We ran HISS+SOC on AuCu2VSe4 (P-42m) and found that its bulk modulus is 33 GPa.

When rhombohedral NaLuTe2 (No. 166) is calculated with PBEsol, the formation energy is -1.2 eV per atom.

When orthorhombic In2Al2NSb3 (No. 25) is calculated with PET-OMat-S (machine-learned potential), the lowest optical phonon at the zone centre (negative if imaginary) is 25.57 cm⁻¹.

We ran r2SCAN+SOC on cubic In4Co4BiSb3 (No. 215) and found that its density of states within about 0.4 eV of the Fermi level is 0.745 states/eV per atom.

We ran r²SCAN on rhombohedral WVC2 (No. 166) and found that its density of states within about 0.2 eV of the Fermi level is 0.519 states/eV per atom, its mean Fermi velocity is 5.804 10⁵ m/s, its Drude plasma energy (mean over directions) is 7.377 eV, its Drude plasma energy (in the basal plane) is 7.428 eV, its Drude plasma energy (along c) is 7.274 eV and its resistivity times mean free path, ρλ (mean over directions) is 5.793 10⁻¹⁶ Ω m².

When monoclinic HgTlInSnI4 (No. 8) is calculated with r²SCAN, the highest zone-centre vibration of the computed cell is 105.7 cm⁻¹ and the energy of mixing from HgTl2SnI4 and HgIn2SnI4 in the C2/m structure is -0.293 meV/atom.

We ran MS-PBEl on trigonal CsKTiF6 (No. 149) and found that its volume is 24 Å³ per atom.

When orthorhombic FrPtH2 (No. 63) is calculated with PBEsol, the volume is 22 Å³ per atom.

When orthorhombic BaSrO2 (No. 57) (2 + 2 superlattice) is calculated with r²SCAN, the volume is 19 Å³ per atom.

When trigonal Mo2S3Se (No. 156) is calculated with LDA (remark: doubtful: it includes the strain energy of another functional's geometry), the formation energy is -1.1 eV per atom.

When rhombohedral AgSn2Sb (No. 160) is calculated with rev-vdW-DF2, the density of states within about 0.2 eV of the Fermi level is 0.496 states/eV per atom and the mean Fermi velocity is 8.329 10⁵ m/s.

When Hf3TaCN3 (P4/mmm) is calculated with BEEF-vdW, the density of states within about 0.2 eV of the Fermi level is 0.320 states/eV per atom.